Simulation summary

We ran PET-MAD-S 1.6 (machine-learned potential) on RhAg3Zn4 [P4/mmm] and found that its shear modulus (Hill average) is 35.27 GPa, its Young's modulus (Hill average) is 94.87 GPa, its elastic constant C11 is 131.0 GPa, its elastic constant C12 is 88.88 GPa, its elastic constant C13 is 94.10 GPa and its elastic constant C33 is 107.3 GPa. When SrNiAgGe [P4/nmm] is calculated with PET-OMat-S (machine-learned potential), the shear modulus (Hill average) is 18.74 GPa, the Young's modulus (Hill average) is 49.55 GPa, the elastic constant C11 is 80.38 GPa, the elastic constant C12 is 24.97 GPa, the elastic constant C13 is 36.72 GPa and the elastic constant C33 is 61.57 GPa. We ran PET-OMat-S (machine-learned potential) on Ti5TaRu6 [Immm] and found that its shear modulus (Hill average) is 107.1 GPa, its Young's modulus (Hill average) is 274.9 GPa, its Poisson's ratio (Hill average) is 0.283, its longitudinal speed of sound in a polycrystal is 6.089 km/s, its transverse speed of sound in a polycrystal is 3.347 km/s and its elastic Debye temperature is 451.8 K. We ran EAM (force field) on Ag4Al5 [I4/mmm] and found that its shear modulus (Hill average) is 29.84 GPa, its Young's modulus (Hill average) is 81.69 GPa, its elastic constant C11 is 149.2 GPa, its elastic constant C12 is 72.28 GPa, its elastic constant C13 is 90.20 GPa and its elastic constant C33 is 131.5 GPa. When WNi3Pt3Cu5 [Cm] is calculated with EAM (force field) (remark: doubtful: it relaxed to a cell whose proportions differ from the given one's by over 8%), the shear modulus (Hill average) is 40.26 GPa, the Young's modulus (Hill average) is 111.5 GPa, the highest zone-centre vibration of the computed cell is 263.8 cm⁻¹, the energy of mixing from WPt6Cu5 and WNi6Cu5 in the Cmmm structure is -27.72 meV/atom, the Poisson's ratio (Hill average) is 0.385 and the longitudinal speed of sound in a polycrystal is 3.892 km/s. We ran SevenNet-l3i5 (machine-learned potential) on Cu4Tl3InTe8 [C2] and found that its shear modulus (Hill average) is 12.81 GPa, its Young's modulus (Hill average) is 35.01 GPa, its highest zone-centre vibration of the computed cell is 165.0 cm⁻¹, its energy of mixing from CuInTe2 and CuTlTe2 in the I-42d structure is -1.804 meV/atom, its Poisson's ratio (Hill average) is 0.367 and its longitudinal speed of sound in a polycrystal is 3.061 km/s. We ran PET-OMat-S (machine-learned potential) on Ga6PSb4As [C2] and found that its shear modulus (Hill average) is 31.86 GPa, its Young's modulus (Hill average) is 78.82 GPa, its highest zone-centre vibration of the computed cell is 322.4 cm⁻¹, its energy of mixing from Ga6PAs5 and Ga6PSb5 in the C2 structure is 7.029 meV/atom, its Poisson's ratio (Hill average) is 0.237 and its Vickers hardness (empirical estimate) is 4.812 GPa. When Zr3Ni4BiAsSb2 [I222] is calculated with SevenNet-0 (machine-learned potential), the shear modulus (Hill average) is 42.28 GPa, the Young's modulus (Hill average) is 113.2 GPa, the highest zone-centre vibration of the computed cell is 225.0 cm⁻¹, the energy of mixing from Zr3Ni4Bi2Sb2 and Zr3Ni4As2Sb2 in the I-42m structure is 5.345 meV/atom, the Poisson's ratio (Hill average) is 0.338 and the longitudinal speed of sound in a polycrystal is 4.735 km/s. We ran SevenNet-0 (machine-learned potential) on ZrPd6Au2 [C2/m] and found that its shear modulus (Hill average) is 34.72 GPa, its Young's modulus (Hill average) is 96.91 GPa, its Poisson's ratio (Hill average) is 0.396, its longitudinal speed of sound in a polycrystal is 3.986 km/s, its transverse speed of sound in a polycrystal is 1.657 km/s and its elastic Debye temperature is 219.7 K. When V10MnCuSi4 [I-42m] is calculated with PET-OMat-S (machine-learned potential), the shear modulus (Hill average) is 83.88 GPa, the Young's modulus (Hill average) is 217.8 GPa, the highest zone-centre vibration of the computed cell is 372.9 cm⁻¹, the energy of mixing from V5MnSi2 and V5CuSi2 in the P-4m2 structure is -8.992 meV/atom, the Poisson's ratio (Hill average) is 0.298 and the longitudinal speed of sound in a polycrystal is 6.965 km/s. We ran PET-OMat-S (machine-learned potential) on Ta5VCo10 [Immm] and found that its shear modulus (Hill average) is 73.29 GPa, its Young's modulus (Hill average) is 198.3 GPa, its highest zone-centre vibration of the computed cell is 275.6 cm⁻¹, its energy of mixing from V3Co5 and Ta3Co5 in the Cmmm structure is -12.92 meV/atom, its Poisson's ratio (Hill average) is 0.353 and its longitudinal speed of sound in a polycrystal is 5.097 km/s. When Cs2SnF6 (cesium hexafluorostannate(IV)) [Fm-3m] is calculated with SevenNet-0 (machine-learned potential), the shear modulus (Hill average) is 4.98 GPa, the Young's modulus (Hill average) is 13.09 GPa, the elastic constant C11 is 18.26 GPa, the elastic constant C12 is 8.36 GPa, the elastic constant C44 is 5.01 GPa and the Poisson's ratio (Hill average) is 0.313. When CoPtNi2 [P4/mmm] is calculated with EAM (force field), the shear modulus (Hill average) is 63.51 GPa, the Young's modulus (Hill average) is 172.6 GPa, the elastic constant C11 is 251.5 GPa, the elastic constant C12 is 183.4 GPa, the elastic constant C13 is 180.3 GPa and the elastic constant C33 is 244.2 GPa. We ran MACE-MPA-0 (machine-learned potential) on SrNiAs2 [Cmcm] and found that its shear modulus (Hill average) is 30.16 GPa, its Young's modulus (Hill average) is 79.23 GPa, its Poisson's ratio (Hill average) is 0.313, its longitudinal speed of sound in a polycrystal is 4.283 km/s, its transverse speed of sound in a polycrystal is 2.233 km/s and its elastic Debye temperature is 272.6 K. We ran PET-OMat-S (machine-learned potential) on CsKCa2Bi2 [P4mm] and found that its shear modulus (Hill average) is 7.36 GPa, its Young's modulus (Hill average) is 19.04 GPa, its elastic constant C11 is 31.21 GPa, its elastic constant C12 is 5.46 GPa, its elastic constant C13 is 10.67 GPa and its elastic constant C33 is 22.93 GPa. We ran MACE-MPA-0 (machine-learned potential) on Sn3Ge4 [C2/m] and found that its shear modulus (Hill average) is 18.09 GPa, its Young's modulus (Hill average) is 48.15 GPa, its Poisson's ratio (Hill average) is 0.331, its Vickers hardness (empirical estimate) is 2.731 GPa, its longitudinal speed of sound in a polycrystal is 3.617 km/s and its transverse speed of sound in a polycrystal is 1.818 km/s.